formula; system; method; result
second transition state in the aqueous cleavage of the Si-Si bond of SiH(SiH3)F-SiH3 (a cluster model of silicon) by water; "3 further explicit waters, in pure water, associative path; at this point: Si-Si breaks and 2 H transfers"; ωB97M-V/SMD//B3LYP-D4; "Si(central)–Si(leaving) Wiberg index 0.11; partial charge on the central Si from IAO population analysis 1.25 e; IAO charge on the leaving Si -0.21 e"
first intermediate in the aqueous cleavage of the Si-Si bond of SiHF-Si on an edge of a ten-atom cage cut from silicon and capped with H, as on a (100) face (a cluster model of silicon) by HF; "3 further explicit waters, etchant at 1 mol/L, associative path; at this point: adduct"; ωB97M-V/SMD//B3LYP-D4; "Si(central)–Si(leaving) Wiberg index 0.94; partial charge on the central Si from IAO population analysis 0.83 e; IAO charge on the leaving Si 0.00 e"
intermediate in the aqueous oxidation of the Si-Si bond of SiH3-SiH3 (a cluster model of silicon) by H2O2 with NH3; "3 further explicit waters, etchant at 1 mol/L, its parts already together, multistep oxidation; at this point: adduct"; ωB97M-V/SMD//B3LYP-D4; "Si(central)–Si(leaving) Wiberg index 0.95; partial charge on the central Si from IAO population analysis 0.50 e; IAO charge on the leaving Si 0.33 e; Si–O Wiberg index for the newly created bond 0.28"
first intermediate in the aqueous cleavage of the Si-Si bond of SiF3-SiH3 (a cluster model of silicon) by HF2⁻; "3 further explicit waters, etchant at 1 mol/L, associative path; at this point: adduct"; ωB97M-V/SMD//B3LYP-D4; "Si(central)–Si(leaving) Wiberg index 0.90; partial charge on the central Si from IAO population analysis 1.67 e; IAO charge on the leaving Si 0.30 e"
the intermediate in the aqueous cleavage of the Si-Si bond of Si(SiH3)2F-SiH3 (a cluster model of silicon) by HF2⁻; "3 further explicit waters, etchant at 1 mol/L, associative path; at this point: adduct"; ωB97M-V/SMD//B3LYP-D4; "Si(central)–Si(leaving) Wiberg index 0.96; partial charge on the central Si from IAO population analysis 0.59 e; IAO charge on the leaving Si 0.38 e"
aqueous SiH-Si under the dimer of a nine-atom cage cut from Si(100) and capped with H; prior to attack on the bond marked by the dash; ωB97M-V/SMD//B3LYP-D4; "Si(central)–Si(leaving) Wiberg index 0.99; partial charge on the central Si from IAO population analysis 0.04 e; IAO charge on the leaving Si 0.24 e; HOMO energy level (E_HOMO) -8.945 eV; E(LUMO) (may correspond to a diffuse state) 0.280 eV"
second transition state in the aqueous cleavage of the Si-Si bond of Si(OSiH3)(SiH3)(OH)-SiH3 (a cluster model of silicon with oxygen) by HF; "3 further explicit waters, etchant at 1 mol/L, associative path; at this point: Si-Si breaks and 3 H transfers"; ωB97M-V/SMD//B3LYP-D4; "Si(central)–Si(leaving) Wiberg index 0.13; partial charge on the central Si from IAO population analysis 1.52 e; IAO charge on the leaving Si -0.28 e"
second transition state in the aqueous cleavage of the Si-Si bond of SiHF-Si on an edge of a ten-atom cage cut from silicon and capped with H, as on a (100) face (a cluster model of silicon) by HF; "3 further explicit waters, etchant at 1 mol/L, associative path; at this point: Si-Si breaks"; ωB97M-V/SMD//B3LYP-D4; "Si(central)–Si(leaving) Wiberg index 0.39; partial charge on the central Si from IAO population analysis 1.20 e; IAO charge on the leaving Si -0.34 e"
first transition state in the aqueous cleavage of the Si-Si bond of SiH2(SiH3)-SiH3 (a cluster model of silicon) by F⁻; "3 further explicit waters, etchant at 1 mol/L, associative path; at this point: Si-F forms"; ωB97M-V/SMD//B3LYP-D4; "Si(central)–Si(leaving) Wiberg index 0.98; partial charge on the central Si from IAO population analysis 0.38 e; IAO charge on the leaving Si 0.37 e; Wiberg bond index of the forming Si–F bond 0.16"
transition state in the aqueous cleavage of the Si-Si bond of SiH(SiH3)2-SiH3 (a cluster model of silicon) by HF with HCl; "3 further explicit waters, etchant at 1 mol/L, its parts already together, direct path with no adduct; at this point: Si-F forms, Si-Si breaks and 2 H transfers"; ωB97M-V/SMD//B3LYP-D4; "Si(central)–Si(leaving) Wiberg index 0.43; partial charge on the central Si from IAO population analysis 0.50 e; IAO charge on the leaving Si 0.01 e; Wiberg bond index of the forming Si–F bond 0.39"
second transition state in the aqueous cleavage of the Si-Si bond of Si(SiH3)2(OH)-SiH3 (a cluster model of silicon) by F⁻; "no further explicit waters, etchant at 1 mol/L, associative path; at this point: Si-Si breaks"; ωB97M-V/SMD//B3LYP-D4; "Si(central)–Si(leaving) Wiberg index 0.07; partial charge on the central Si from IAO population analysis 1.13 e; IAO charge on the leaving Si -0.29 e"
intermediate in the aqueous oxidation of the Si-Si bond of SiF-Si under the dimer of a nine-atom cage cut from Si(100) and capped with H (a cluster model of silicon) by H2O2; "3 further explicit waters, etchant at 1 mol/L, multistep oxidation; at this point: adduct"; ωB97M-V/SMD//B3LYP-D4; "Si(central)–Si(leaving) Wiberg index 0.80; partial charge on the central Si from IAO population analysis 0.71 e; IAO charge on the leaving Si 0.12 e; Si–O Wiberg index for the newly created bond 0.60"